DFT-r2SCAN gives a-Al–Si–O–N (37.7 at.% Al, 4.7 at.% Si, 40.9 at.% O and 16.7 at.% N) (remark: a learned potential made the glass) a total dielectric constant (electronic + ionic) of 9.18.

r²SCAN with HSE06's shift predicts that a-Hf–La–Sr–O–N (23.4 at.% Hf, 12.7 at.% La, 3.6 at.% Sr, 42.2 at.% O and 18.1 at.% N) (remark: a learned potential made the glass) has a calculated band gap energy by the Tauc method of 3.57 eV and a refractive index at 633 nm of 2.243.

r²SCAN+rVV10 predicts that a-Ta–Al–Zr–Si–O (13.6 at.% Ta, 11.9 at.% Al, 5 at.% Zr, 2.6 at.% Si and 66.9 at.% O) (remark: a learned potential made the glass) has a volumetric mass density of 5.732 g/cm3, a Young modulus of 108 GPa, a cation coordination number (mean) of 5.33, an average bond length of 1.929 Å and a formation energy per atom of -3.16 eV per atom.

DFT-r2SCAN gives a-Ta–Y–Al–O (24.2 at.% Ta, 4.2 at.% Y, 1.8 at.% Al and 69.7 at.% O) (remark: a learned potential made the glass) a total dielectric constant (electronic + ionic) of 18.2.